First-principles data

Formula & Space group & Case & Functional & Remark & Surface formation energy [J m-2] \\
\hline
H4 Sn1 & C2/c, monoclinic & (30-1) slab & r2SCAN+rVV10 & - & 0.09 \\
HfZr5N3 & Cmmm & (010) surface & DFT-r2SCAN & - & 2.21 \\
La1 Li3 Pt2 & C2/m, monoclinic & (310) slab & DFT-r2SCAN & - & 0.81 \\
Ho1 In15 Sb16 & Cm, monoclinic & (010) slab & r2SCAN+rVV10 & - & 0.49 \\
Ni5 Se8 & F-43m, cubic & (311) slab, without spin polarization & r2SCAN+rVV10 & - & 0.66 \\
Co5 Pt2 & C2/m, monoclinic & (112) slab & DFT-r2SCAN & - & 1.91 \\
As4 Ti3 Zr1 & P3m1, trigonal & (01-12) slab & DFT-r2SCAN & - & 1.38 \\
Al3 Fe4 Si1 & P4/mmm, tetragonal & (001) slab & DFT-r2SCAN & - & 2.34 \\
C1 S1 Y2 & P63/mmc, hexagonal & (20-21) slab & DFT-r2SCAN & may be polar & 1.31 \\
Na2Ti3O7-type Li2Ti3O7 & - & (001) slab & DFT-r2SCAN & - & 0.67 \\
Al1 H1 O5 S1 & C2/c, monoclinic & (100) slab & DFT-r2SCAN & - & 0.46 \\
Al1 Fe1 Hf1 & Amm2, orthorhombic & (111) slab & DFT-r2SCAN & - & 2.22 \\
Ag3HfTe4 & P-43m & (110) surface & DFT-r2SCAN & - & 0.38 \\
Rh1 Ru1 Sc2 & Fm-3m, cubic & (111) slab & DFT-r2SCAN & - & 2.14 \\
Si1 Y2 Zn5 & Cmcm, orthorhombic & (150) slab & r2SCAN+rVV10 & - & 1.54 \\
kesterite Ag2ZnSiSe4 & - & (101) slab & r2SCAN+rVV10 & - & 0.46 \\
Cs2Ag2TiS4 & P42/mcm & (001) surface & DFT-r2SCAN & - & 0.25 \\
Ba2 Mn1 Te3 & Pnma, orthorhombic & (111) slab & r2SCAN+rVV10 & - & 0.58 \\
SrAl(HAsO4)(AsO4)·2H2O & P21, monoclinic & (001) slab & r2SCAN+rVV10 & - & 0.62 \\
Co17 Y2 & R-3m, rhombohedral & (11-20) slab & DFT-r2SCAN & - & 2.17 \\
Sc2AgGe2 & P4/mbm & (100) surface & DFT-r2SCAN & - & 1.27 \\
Al1 Co6 Fe5 & Immm, orthorhombic & (100) slab & RPBE & - & 2.10 \\
MnGa3(NO2)4(NO3)16 & P1 & (101) surface & r2SCAN+rVV10 & perhaps lowered by a distortion & 0.26 \\
Al6 Pd1 Sr1 & P4/mmm, tetragonal & (111) slab & DFT-r2SCAN & - & 1.18 \\